First-principles data

At the r2SCAN + spin-orbit coupling level, negative charge carriers (e⁻) in LaAu₃Sc₄O₁₂ [Im3̄] shows a 300 K Seebeck coefficient when doped to 1e+18 carriers per cubic centimeter of -638 μV/K, a 300 K Seebeck coefficient when doped to 1e+19 carriers per cubic centimeter of -440 μV/K, a 300 K Seebeck coefficient when doped to 1e+20 carriers per cubic centimeter of -249 μV/K and a 300 K Seebeck coefficient when doped to 1e+21 carriers per cubic centimeter of -92 μV/K. At the HSE06 + spin-orbit coupling level, holes in BaMgPF [P4/nmm] shows a 300 K Seebeck coefficient when doped to 1e+18 carriers per cubic centimeter of 632 μV/K, a 300 K Seebeck coefficient when doped to 1e+19 carriers per cubic centimeter of 435 μV/K, a 300 K Seebeck coefficient when doped to 1e+20 carriers per cubic centimeter of 246 μV/K and a 300 K Seebeck coefficient when doped to 1e+21 carriers per cubic centimeter of 78 μV/K. According to r2SCAN + spin-orbit coupling, electrons in LuWO4Cl [P-1] has a 300 K Seebeck coefficient when doped to 1e+18 carriers per cubic centimeter of -568 μV/K, a 300 K Seebeck coefficient when doped to 1e+19 carriers per cubic centimeter of -370 μV/K, a 300 K Seebeck coefficient when doped to 1e+20 carriers per cubic centimeter of -184 μV/K and a 300 K Seebeck coefficient when doped to 1e+21 carriers per cubic centimeter of -62 μV/K. At the HSE06 + spin-orbit coupling level, electrons in WOCl4 [I4] shows a 300 K Seebeck coefficient when doped to 1e+18 carriers per cubic centimeter of -626 μV/K, a 300 K Seebeck coefficient when doped to 1e+19 carriers per cubic centimeter of -428 μV/K, a 300 K Seebeck coefficient when doped to 1e+20 carriers per cubic centimeter of -236 μV/K and a 300 K Seebeck coefficient when doped to 1e+21 carriers per cubic centimeter of -86 μV/K. According to HSE06 + spin-orbit coupling, holes in NaGaO2 [Pna21] has a 300 K Seebeck coefficient when doped to 1e+18 carriers per cubic centimeter of 655 μV/K, a 300 K Seebeck coefficient when doped to 1e+19 carriers per cubic centimeter of 458 μV/K, a 300 K Seebeck coefficient when doped to 1e+20 carriers per cubic centimeter of 270 μV/K and a 300 K Seebeck coefficient when doped to 1e+21 carriers per cubic centimeter of 129 μV/K. At the HSE06 + spin-orbit coupling level, p-type carriers in GeSb₂Te₄ [R3m] shows a 300 K Seebeck coefficient when doped to 1e+18 carriers per cubic centimeter of 46 μV/K, a 300 K Seebeck coefficient when doped to 1e+19 carriers per cubic centimeter of 82 μV/K, a 300 K Seebeck coefficient when doped to 1e+20 carriers per cubic centimeter of 52 μV/K and a 300 K Seebeck coefficient when doped to 1e+21 carriers per cubic centimeter of 22 μV/K. According to HSE06 + spin-orbit coupling, p-type carriers in RuGa₃ [P4₂/mnm] has a 300 K Seebeck coefficient when doped to 1e+18 carriers per cubic centimeter of 476 μV/K, a 300 K Seebeck coefficient when doped to 1e+19 carriers per cubic centimeter of 282 μV/K, a 300 K Seebeck coefficient when doped to 1e+20 carriers per cubic centimeter of 116 μV/K and a 300 K Seebeck coefficient when doped to 1e+21 carriers per cubic centimeter of 38 μV/K. At the r2SCAN + spin-orbit coupling level, p-type carriers in Ag₂HgSnS₄ [I4̄2m] (remark: The undoped crystal's own electrons and holes change the coefficient by 10 μV/K or more up to 10¹⁹ per cm³ at 600 K and up to 10²⁰ at 900 K, and the second set's often at heavier doping and lower temperature too. Those values, of which some even have their sign reversed, hang on the gap, and on giving electrons and holes the same relaxation time. r2SCAN usually makes a gap too narrow. HSE06 gives these bands a gap of 0.96 eV) shows a 300 K Seebeck coefficient when doped to 1e+18 carriers per cubic centimeter of 532 μV/K, a 300 K Seebeck coefficient when doped to 1e+19 carriers per cubic centimeter of 344 μV/K, a 300 K Seebeck coefficient when doped to 1e+20 carriers per cubic centimeter of 176 μV/K and a 300 K Seebeck coefficient when doped to 1e+21 carriers per cubic centimeter of 73 μV/K. At the HSE06 + spin-orbit coupling level, p-type carriers in SrB₂O₄ [P2₁/c] (remark: The holes are so heavy that they may hop rather than move in bands, which the calculation assumes) shows a 300 K Seebeck coefficient when doped to 1e+18 carriers per cubic centimeter of 779 μV/K, a 300 K Seebeck coefficient when doped to 1e+19 carriers per cubic centimeter of 581 μV/K, a 300 K Seebeck coefficient when doped to 1e+20 carriers per cubic centimeter of 383 μV/K and a 300 K Seebeck coefficient when doped to 1e+21 carriers per cubic centimeter of 190 μV/K. At the r2SCAN + spin-orbit coupling level, negative charge carriers (e⁻) in Sr₃Nb₂O₈ [R3̄m] shows a 300 K Seebeck coefficient when doped to 1e+18 carriers per cubic centimeter of -393 μV/K, a 300 K Seebeck coefficient when doped to 1e+19 carriers per cubic centimeter of -203 μV/K, a 300 K Seebeck coefficient when doped to 1e+20 carriers per cubic centimeter of -64 μV/K and a 300 K Seebeck coefficient when doped to 1e+21 carriers per cubic centimeter of -43 μV/K. At the r2SCAN + spin-orbit coupling level, p-type carriers in Sr₂WO₅ [C2/c] shows a 300 K Seebeck coefficient when doped to 1e+18 carriers per cubic centimeter of 620 μV/K, a 300 K Seebeck coefficient when doped to 1e+19 carriers per cubic centimeter of 422 μV/K, a 300 K Seebeck coefficient when doped to 1e+20 carriers per cubic centimeter of 228 μV/K and a 300 K Seebeck coefficient when doped to 1e+21 carriers per cubic centimeter of 73 μV/K. At the HSE06 + spin-orbit coupling level, holes in Hf3TiO8 [P-1] shows a 300 K Seebeck coefficient when doped to 1e+18 carriers per cubic centimeter of 685 μV/K, a 300 K Seebeck coefficient when doped to 1e+19 carriers per cubic centimeter of 487 μV/K, a 300 K Seebeck coefficient when doped to 1e+20 carriers per cubic centimeter of 291 μV/K and a 300 K Seebeck coefficient when doped to 1e+21 carriers per cubic centimeter of 108 μV/K.